Computed values

At the DD-RSH-CAM level, KYIn2Cl6 (space group R3) (+4.5% shear strain between [1-100] and [0001]) shows a calculated band gap of 5.80 eV.